Simulation summary

Formula & Space group & Functional & Theoretical optical absorption onset relative to Eg [eV] & Photon energy at which the direct absorption coefficient reaches 10 μm⁻¹ [eV] & Direct absorption coefficient at 589 nm [per μm] & Photovoltaic efficiency limit of a 0.5 μm film from direct optical transitions [%] \\
\hline
Ge3Te2Se & P3m1 & r2SCAN+rVV10 shifted to the HSE06 gap & 0.20 & 1.14 & 94 & 21.4 \\